Calculated properties

Cs4MgCdPb2 [C2/m] / DFT-HSE06 / theoretical smallest direct gap 0.50 eV / theoretical band gap with SOC 0.35 eV / theoretical minimum direct band gap with spin-orbit coupling 0.62 eV
Ni₄ZnSb [#12] / DFT-r2SCAN / Re(ε) at 633 nm -5.7 / ε_2 at 633 nm 12
BaGeSiS₄ [#11] / r2SCAN+rVV10 / volume per atom 25.4 Å³ per atom
La3YAs4 [Cmmm] / r2SCAN+rVV10 / La 5d electron count per atom (filled states) 1.9 / La 4f electron count per atom (filled states) 0.2 / occupied La 4f band centre relative to E_F -1.25 eV / Y 4d electron count per atom (filled states) 1.8 / As 4s electron count per atom (filled states) 1.6 / occupied As 4s band centre relative to E_F -9.70 eV